indium phosphide (InP) (F-43m), brittle cleavage parallel to the (110) crystallographic plane, cut between atomic planes 2.09 Å apart, with In and P outermost on both sides by DFT-r2SCAN (remark: on a k-mesh that may miss the band edges) -> calculated Eg with the two halves rigidly pulled apart by 0.15 Å 0.96 eV, calculated Eg with the two halves rigidly pulled apart by 0.3 Å 0.90 eV, calculated Eg with the two halves rigidly pulled apart by 0.45 Å 0.85 eV, calculated Eg with the two halves rigidly pulled apart by 0.6 Å 0.80 eV, calculated Eg with the two halves rigidly pulled apart by 0.64 Å 0.79 eV, calculated Eg with the two halves rigidly pulled apart by 0.8 Å 0.75 eV
Al5W (P6322) by r2SCAN + defect scattering theory (remark: not checked against measurements; this defect holds the excess only below a site fraction of about 3e-12 at 400 °C; only the initial slope, as a whole at.% may add far less; may not be converged with the cell's size) -> residual resistivity per at.% of excess W (dilute limit, with Al vacancy as the compensating defect, at the 6g Al site) 69.0 μΩ cm
amorphous indium gallium zinc oxide with an atomic ratio of In:Ga:Zn = 2:1:1, In atom (bonded to 6 O at 2.07 to 2.41 Å), defect-free, quenched sample 5 by LAK on r2SCAN geometries (remark: such values missed their lab check, which had only other elements; a learned potential made the glass) -> ¹¹⁵In quadrupolar coupling constant C_Q 278 MHz
unsupported 6-cation-layer HfO2 (001) slab cleaved from the monoclinic P21/c phase, 2×1 cell, bare, doped with 1 La for Hf and 1 interstitial H per 53 Å² cell, dopants in the outermost cation layer by LDA on r2SCAN+rVV10 geometries (remark: not checked against measurements) -> solution energy relative to hexagonal La2O3, H2O and monoclinic HfO2 -2.723 eV per La, vacuum-level offset of the doped film minus that of the undoped film (dopant-side face relative to the opposite face) -1.07 eV
diffusion of the interstitial O along the coincidence interface of Al3Sc(111) with Ta-terminated WC-type TaN(0001), matched at 1:4 surface cells, rotated by 0°, TaN strained by -1.6% and -1.6% by RPBE (remark: the same calculation in r2SCAN missed its lab check; an idealized interface) -> migration barrier Em, [10-1] direction 0.48 eV, migration barrier Em, [-12-1] direction 0.48 eV, lowest-direction migration energy relative to bulk -0.04 eV, migration barrier in the easiest direction minus the bulk's, plus the segregation energy -0.15 eV
substitutional Br at the Rh site 4.3 Å below the Al/Rh-terminated RhAl(110) surface by r2SCAN+rVV10 on rescaled rev-vdW-DF2 geometries (remark: the same calculation in rev-vdW-DF2 missed its lab check on pure metals) -> substitution energy of Br for Rh (Br referenced to gas-phase HBr minus ½ H2, Rh to solid Rh) 6.66 eV
SiH3 adsorbed on Co(0001) by RPBE//rev-vdW-DF2 (remark: the same calculation in rev-vdW-DF2 missed its lab check) -> formation energy (reference species: SiH4(g), H2(g)) -0.93 eV
gaseous MgCl(NEt2) by PBE0-D3(BJ) -> total dipole moment 2.68 D, orbital energy of the HOMO -5.73 eV, calculated H-L gap 4.76 eV, ZPVE 363.7 kJ/mol, S°_298 410 J/(mol K), harmonic frequency of the mode with the highest IR intensity 2940 cm-1
amorphous InGaZnO4 of low density (4.75 g/cm³), O atom (of a hydroxyl; neighbours Zn at 1.94 Å (which has 4 O), Zn at 2.13 Å (3 O), In at 2.17 Å (6 O); H at 0.972 Å; 0.97 Å from the defect) at interstitial H (charge -1; as a hydroxyl; nearest metals Zn at 2.4 Å, In at 2.5 Å, Zn at 2.5 Å, Zn at 2.9 Å and Ga at 3.1 Å) by DFT-r2SCAN (remark: not checked against measurements; a learned potential made the glass; metals trap two of the electrons, and in HSE06 such forms are almost never as stable as charge +1; without the cell's charged background, about 0.2 eV higher per unit of positive charge; with the core hole its sign may differ) -> O 1s binding energy shift in the initial-state approximation, relative to the O mean in the pristine film 1.33 eV, defect-induced initial-state shift in the O 1s binding energy of the same atom 1.53 eV
wurtzite AlN with Y on 16.7% of the cation sites, (0001) film at +1% biaxial strain, one quasi-random Al40Y8N48 cell, uniform polarization reversal through the layered hexagonal structure by DFT-r2SCAN (remark: the same calculation in r2SCAN+rVV10 missed its lab check; real films switch at far lower fields) -> intrinsic coercive field from max. dE/dP along the path, forward switching 29.5 MV/cm, ideal coercive field from the steepest point of the switching energy profile, backward 29.2 MV/cm
interstitial H in amorphous In-Ga-Zn oxide (In:Ga:Zn = 2:1:2), 161-atom sample no. 3, Fermi level at the conduction band minimum, against ½H2 by DD-PBE0 (remark: a learned potential made the glass; not checked against measurements) -> formation energy at the most stable site in charge state +1 -0.79 eV, formation energy at the most stable site in charge state -1 (hydride only at charge -1) 0.64 eV, minimum formation energy across sites in the -1 charge state (O–H configuration with two electrons trapped nearby) 0.05 eV
(001) silicon with a Si2N2O overlayer, Si dangling bond (backed by three Si, a centre of the Pb family) near the interface, 0.8 Å into the Si from interface 1, total charge 0, reaction: Si• + HF → Si-F + H by HISS (remark: one path at one site in one model; the released atom ends up bonded, not free; an end point may not be fully relaxed; the path dips below its start; not checked against measurements) -> ΔEIS vs. DB⁰ + HF(g) 0.41 eV
BaNb7O9 (P4/mmm), r2SCAN structure by DFT-PBEsol -> product of bulk resistivity and electron mean free path for current along a, with constant mean free path 17.3 ×10⁻¹⁶ Ω m², (ρ₀λ)_c, constant mean free path 56.9 ×10⁻¹⁶ Ω m², ρ0λ from the directionally averaged conductivity in the constant-mean-free-path approximation 22.6 ×10⁻¹⁶ Ω m²
Si-doped GaN (P63mc, 6.25% of Ga sites substituted, 2.7×10²¹ cm⁻³), periodic array of neutral dopants, at the undoped r2SCAN lattice, no spin-orbit coupling by DFT-r2SCAN (remark: not checked against measurements; the Fermi level is uncertain) -> Fermi level relative to the conduction band minimum 1.829 eV
InMe3 adsorbed on α-cristobalite SiO2(101) with 4.9 single silanols per nm², coverage 0.61 per nm², intact by rev-vdW-DF2//r2SCAN+rVV10 (remark: the same calculation in r2SCAN+rVV10 missed its lab check) -> adsorption energy, negative when adsorption is favourable -0.69 eV
NbI5 adsorbed on the (10-12) facet of NbSi2 with Si as the terminating layer by RPBE//rev-vdW-DF2 (remark: the same calculation in rev-vdW-DF2 missed its lab check on binding energies; some starts fell apart, so it may be short-lived) -> adsorption Gibbs free energy ΔG_ads(T, p) at T = 200 °C and p = 10 Pa, harmonic approximation -0.07 eV, adsorption Gibbs free energy ΔG_ads(T, p) at T = 300 °C and p = 10 Pa, harmonic approximation 0.22 eV, adsorption Gibbs free energy ΔG_ads(T, p) at T = 400 °C and p = 10 Pa, harmonic approximation 0.51 eV
Ge-doped wurtzite GaN with Ge on 18.8% of cation sites and charge-compensating vacancies on 6.25% of cation sites, stress-free, one quasi-random Ga36Ge9N48 cell, uniform polarization reversal through the layered hexagonal structure by DFT (LDA) (remark: the same calculation in r2SCAN+rVV10 missed its lab check; real films switch at far lower fields) -> intrinsic coercive field from max. dE/dP along the path, forward switching 37.8 MV/cm, ideal coercive field from the steepest point of the switching energy profile, backward 36.8 MV/cm
4H-silicon carbide (P63mc), lanthanum substituting for silicon (LaSi), on the 2a site with 4 C neighbours at a mean 1.88 Å, with the pure elements as reservoirs by r2SCAN with HSE06 band edges (remark: not converged with the cell's size; not checked against measurements) -> formation energy with the Fermi level at midgap 5.60 eV, favored charge state for the Fermi level at the gap center -1 e
an isolated pair of neutral Ca and Te atoms, lowest electronic state found, classical scattering by the repulsive part of the potential, Ca striking Te at rest, by laboratory energy by scalar-relativistic r2SCAN (remark: not checked against measurements) -> Sn at 131 eV 236 eV Å², Sn at 394 eV 417 eV Å², Sn at 1314 eV 695 eV Å², Sn at 3942 eV 1040 eV Å²
substitutional N on the O site in amorphous In-Zn-O (In:Zn = 1:2), at an O site originally bonded to Zn at 1.93 Å, Zn at 2.07 Å, Zn at 2.07 Å, Zn at 2.15 Å, Zn at 2.16 Å, Fermi level at the conduction band minimum, against ½N2 and ½O2 by DD-PBE0 (remark: a learned potential made the glass; not checked against measurements, and a related check on crystals missed; a single hole may be bound too weakly; one site in one model) -> energy of formation for charge state 0 4.52 eV
elementary step AlH2F* + * → AlH2* + F* on Al3Ti(110) with Al termination by optB88-vdW//rev-vdW-DF2 (remark: this method puts whole depositions too far uphill) -> ΔEr (each adsorbed species calculated separately) 0.44 eV
gas-phase MoO2I2 + SiH(CH3)3 ligand-exchange product complex before dissociation into MoH(O)2I and SiI(CH3)3, singlet by r2SCAN-D4//ωB97X-D3(BJ) (remark: not checked against measurements) -> enthalpy relative to the separated reactants at 298 K 27.1 kJ/mol
surface reaction Ir(CH2CHCH2)(CO)2_ads → Ir(CH2CHCH2)(CO)_ads + CO_ads over Ir(111) by harmonic transition-state theory on RPBE//rev-vdW-DF2 -> log₁₀ of the forward rate constant kf (s⁻¹) at 200 °C 11.1, log₁₀ of the forward rate constant kf (s⁻¹) at 300 °C 11.5, log₁₀ of the forward rate constant kf (s⁻¹) at 400 °C 11.7, log10 of the backward rate constant in site⁻¹ s⁻¹ at 300 °C and unit coverages 6.8
reactant complex of the gas-phase oxidative addition Rh(acac) + SiH2Cl2 → RhH(SiHCl2)(acac), triplet; acac: acetylacetonate by PW6B95-D3(BJ)//ωB97X-D3(BJ) (remark: not checked against measurements; a ground state's spin is unsure) -> enthalpy relative to the separated reactants at 298 K -85.0 kJ/mol